Computed values

DD-PBE0 on r2SCAN geometries gives Li interstitial in a-GeO2 (charge +1, Fermi level at mid-gap, mean over cells' lowest sites) (remark: not checked against measurements; a learned potential made the glass) a solution energy (atomic Li reference) of -5.41 eV.

r2SCAN+rVV10 predicts that the reaction SiH2(g) → SiH2* (addition to dangling bonds; the Si atom bridges the two sites) at two neighbouring top atoms (bare Si and bare Si) on otherwise hydrogen-covered 4H-SiC(0001) (0.98 nm² cell) (remark: not checked against measurements; a structure isn't fully relaxed; its electronic state is in doubt) has a ΔE_rxn from the separated reactants to the product of -4.29 eV.

HSE06 predicts that tetragonal (P42/nmc) Hf0.5Zr0.5O2 with Y on 6.25% of the cation sites and compensating vacancies on 1.56% of the O sites (stress-free, one quasi-random Hf15Zr15Y2O63 cell) (remark: not checked against measurements) has a calculated band-gap energy (counting any defect levels) of 5.85 eV.

rev-vdW-DF2 predicts that the reaction Ru(dmbd)(CO)3* → Ru(dmbd)(CO)2* + CO* on Ru(0001) precovered with 7.5 O per nm² (1.59 nm² cell, dmbd: 2,3-dimethylbutadiene) (remark: this method missed its lab check on clean surfaces' barriers) has a transition-state energy relative to the gas-phase reactant of -2.15 eV and a transition-state destabilisation relative to the clean surface, both energies referenced to the gas (positive = less stable) of 1.41 eV.

ωB97M-V//ωB97X-D3(BJ) predicts that the gas-phase electron-impact dissociative ionization IrOF2 + e⁻ → O⁺ + IrF2 + 2e⁻ (remark: not checked against measurements; includes a large, rough spin-orbit shift) has a thermodynamic energy threshold E_thr at 0 K of 17.64 eV.

ωB97M-V//ωB97X-D3(BJ) predicts that gaseous MoS (name: molybdenum monosulfide) (remark: spin-contaminated) has an energy of the relaxed cation relative to the cation at the neutral geometry of -0.05 eV.

LAK ΔSCF on r2SCAN geometries predicts that an O atom (neighbours Ga at 1.83 Å (which has 4 O), Zn at 1.90 Å (4 O), In at 2.17 Å (5 O)) in amorphous InGaZnO4 (defect-free, quenched sample 4) (remark: not checked against measurements; a learned potential made the glass) has an O 1s core-level shift (CLS) from the mean O binding energy in the pristine film of 0.23 eV.

LDA gives layered hexagonal (held flat) Al0.83Sc0.17N with Y on 4.17% of the cation sites (stress-free, one quasi-random Al38Sc8Y2N48 cell) (remark: not checked against measurements) a total energy difference with respect to the wurtzite phase of 113.7 meV per formula unit.

HSE06 on r2SCAN geometries predicts that an O atom (bonded to 3 In and 1 Ga; 3.97 Å from the defect) at interstitial H (charge -1; as a hydroxyl; nearest metals Ga at 2.5 Å, In at 2.7 Å, Ga at 2.8 Å, In at 3.1 Å and Ga at 3.3 Å) in non-crystalline In-Ga oxide of metal composition In:Ga = 1:1 (remark: such values missed their lab check; a learned potential made the glass; it may ionize in a larger cell; metals trap two of the electrons, and in HSE06 such forms are almost never as stable as charge +1; includes a lasting rearrangement of the glass; the sign means little, as η is near 1) has a ¹⁷O quadrupolar coupling constant C_Q of -3.13 MHz.

r2SCAN+rVV10 predicts that the reaction [C4H10O3P]H* + Hf(NMe2)4 → [C4H10O3P]Hf(NMe2)3* + HNMe2 (Hf(NMe2)4 = tetrakis(dimethylamido)hafnium) at a full inhibitor layer of butylphosphonic acid (bound by BuPO3H2 → PC4H10O3* + ½ H2; 5.4 per nm²), less one molecule per cell, on clean (110) surface of tungsten (1.48 nm² cell) (remark: the reference layer relaxed to a lower form) has a net Bader charge of the reacting O atom at the TS of -1.55 e, a net Bader charge of the reacting H atom at the TS of 0.47 e, a net Bader charge of the reacting Hf atom at the TS of 2.41 e and a net Bader charge of the reacting N atom at the TS of -1.20 e.

r2SCAN+rVV10 with PBEsol's Born charges and ε∞ predicts that SrZrO3 perovskite ((001) film at +2% biaxial strain, space group Pnma, pseudocubic axes a ≤ b, single domain at 0 K and fixed strain) (remark: not checked against measurements) has an average static permittivity ⟨ε_s⟩ of 43.5, a through-thickness static relative permittivity of 31.9, a total (electronic + ionic) dielectric constant along a of 49.3, a static dielectric constant along b of 49.3 and a static permittivity ε_c of 31.9.

r2SCAN gives interstitial zirconium in zirconium disilicide (space group No. 63) (remark: not checked against measurements; a lower path may exist) a migration volume ΔV_m (∥ a) of -0.7 Å^3, a Vineyard prefactor for migration along a of 18 THz and a magnitude of the imaginary frequency at the saddle point for migration along a of 2.0 THz.

ωB97M-V/SMD//B3LYP-D4 predicts that the reaction of HF2⁻ with the cyclic SiF2O(SiH2O)2 cluster in water (strained SiO2 model, breaking the Si–O bond of SiF2-O) (3 further explicit waters, etchant at 1 mol/L, associative path) (remark: this method missed its lab check) has a Gibbs energy of activation at 25 °C taken as the largest increase from the reactants or any preceding minimum of 18.1 kJ mol⁻¹, a log10 of the pseudo-first-order Eyring rate constant per bond in s⁻¹ at 25 °C and 1 mol/L etchant of 9.6 and a log k_2 (Eyring, per bond, k_2 in M⁻¹ s⁻¹, 25 °C, infinite dilution) of 9.6.

HSE06 gives Rh on W's site in free-standing monolayer 2H-WSe2 (remark: such sites, shapes and spins missed their lab check) a total spin moment, charge state 0 of 1 Bohr magnetons, a shortest Rh–Se bond length, charge state 0 of 2.38 Å, a Bader (QTAIM) charge of the Rh atom, q = 0 of 0.07 e, a total spin moment, charge state -1 of 0.0 Bohr magnetons, a shortest Rh–Se bond length, charge state -1 of 2.40 Å and a Bader (QTAIM) charge of the Rh atom, q = -1 of 0.07 e.

ωB97M-V//ωB97X-D3(BJ) gives the gas-phase dissociation IrCp(CO)⁺ → Ir(CO)⁺ + Cp (remark: not checked against measurements) an energy of dissociation at 0 K of 4.71 eV.

r2SCAN+rVV10 gives the reaction Si-C + H2O → Si-OH + H-C of one molecule with one Si-C bond in organosilicate glass (SiCOH) with 25% of the bridging O atoms replaced by CH2 (Si32C16O48H32 supercell) (at one 1.86 Å bond picked for a low transition state, with the attacked Si bonded to 3 O and 1 C, and the leaving C to 2 H and 2 Si at angles of 110°, 110° and 112° to the bond, with the molecule beside it, before it reacts) (remark: the glass is a bond-switching model) an internuclear distance r between the attacked silicon and the leaving carbon of 1.85 Å, a separation between the Si under attack and the incoming molecule's O of 4.25 Å, an O(molecule)–H(transferred) distance of 0.97 Å and a d(C_leaving–H_transferred) of 4.03 Å.

RPBE//r2SCAN+rVV10 predicts that the etch step *TaBr3 + *Br → TaBr4(g) (the Ta is an adatom, and takes Br from the terrace) on Ta(110) with a terrace Br density of 3.3 per nm² (1.23 nm² cell) (remark: not checked against measurements; a lower path may exist; a structure isn't fully relaxed; its electronic state is in doubt; the saddle may be that of another motion) has an energy barrier of 0.41 eV and an E_a,rev (from the adsorbed products) of 0.10 eV.

r2SCAN + T-matrix and Boltzmann transport gives Ni on Mg's site in MgO (space group Fm-3m) (charge +2, no free-carrier scattering) (remark: this method missed its lab check on dopants that give free carriers; the defect's scattering is probably a little low) a number density of defects degrading the 300 K lattice thermal conductivity by 10% of 4.5e+19 per cm³ and a number density of defects degrading the 300 K lattice thermal conductivity by 50% of 8.3e+20 per cm³.

rev-vdW-DF2 on r2SCAN+rVV10 geometries gives one CO2 molecule in P-doped silica glass (PSG, atomic P/Si = 1/8, Si32P4O74 supercell) (at one cell's lowest site, centred 2.7 Å from the nearest atom of the undisturbed glass, closest contact C to O 2.86 Å) (remark: not checked against measurements; the glass is a bond-switching model; bonds of the glass change) a gas insertion energy E_ins (w.r.t. the free gas, negative for binding) of -0.32 eV.

transition-state theory on r2SCAN-D4//PBE0-D3(BJ) gives the gas-phase reaction SiMe2Cl2 + H2O → SiMeCl2(OH) + CH4 (remark: not checked against measurements; the barrier from the reactants' complex may be much higher) a log10 of the pseudo-first-order rate constant in s⁻¹ at 100 Pa of co-reactant and 200 °C of -16.7, a log10 of the pseudo-first-order rate constant in s⁻¹ at 100 Pa of co-reactant and 300 °C of -13.4 and a log10 of the pseudo-first-order rate constant in s⁻¹ at 100 Pa of co-reactant and 400 °C of -11.1.

LC-ωPBE-D3(BJ)/SMD//B3LYP-D4 gives Si–O bond cleavage in Si(OH)F2-OSiH3 (SiO2 cluster model) by acetic acid in aqueous solution (3 further explicit waters, etchant at 1 mol/L, associative path) (remark: this method missed its lab check; in ωB97M-V/SMD it lies below a neighboring minimum, so is no barrier from that side) a G_rel of the 1st TS (forming Si–O bond, 25 °C, zero at separated reactants) of 35.3 kJ mol⁻¹.

optB88-vdW on rev-vdW-DF2 geometries gives an ordered monolayer of the thiol C12H23F3S (R-SH → RS* + ½ H2, R = 12,12,12-trifluorododecyl) on pristine (100) facet of Cu (3.94 molecules per nm², 1 per cell) (remark: not checked against measurements; noisy by about 0.05 eV) a bare-substrate work function of 4.84 eV.

scalar-relativistic Hartree-Fock gives a two-atom system of uncharged O and V in free space (lowest electronic state found, relative to the separate atoms) (remark: not checked against measurements) an interatomic potential at 0.125 Å of 9202.0 eV, an interatomic potential at 0.15 Å of 6724.4 eV, an interatomic potential at 0.2 Å of 3876.8 eV, an interatomic potential at 0.25 Å of 2406.6 eV, an interatomic potential at 0.3 Å of 1592.1 eV and an interatomic potential at 0.35 Å of 1111.9 eV.

optB88-vdW//r2SCAN+rVV10 predicts that the reaction BuPO3H2 → O2P(OH)Bu* + H* (by O-H scission; BuPO3H2 = butylphosphonic acid) on clean (0001) surface of cobalt (1.47 nm² cell) (remark: r2SCAN+rVV10 missed its lab check on barriers) has a ΔE‡ (from the adsorbed state) of 0.34 eV and a TS energy relative to separated reactants of -1.02 eV.